DFT results

MnZn2WO6 (space group R3, no. 146), neutral manganese-on-zinc antisite (6-fold site), 40-site supercell, all Δμ = 0 relative to the elemental phases by MS1 (remark: not the ground state; doubtful: it includes the strain energy of another functional's geometry) -> ΔEf -0.80 eV
Ca4Mg (space group I4/m), neutral Mg vacancy, 25-atom cell, Ca-rich by PET-OMat-S (machine-learned potential) -> ΔEf 0.48 eV